Simulation summary

When orthorhombic ordered PbS₀.₂Se₀.₈ (Immm) is calculated with r²SCAN, the mean atomic volume is 29 Å³/atom.